Simulation summary

crystal & system & theory & remark & dissolution energy relative to bulk Sc [eV] & incorporation energy relative to an isolated Sc atom [eV] \\
\hline
single interstitial Sc atom in a-Si$_3$N$_4$ & charge state +2, E$_F$ at midgap, averaged over the lowest-energy site of each cell & PBEsol on r2SCAN geometries & not checked against measurements; a learned potential made the glass; the guest binds to a flaw of the glass in some cells; an electronic state is unsure; the glass settled further in some cells & -1.02 & -5.56 \\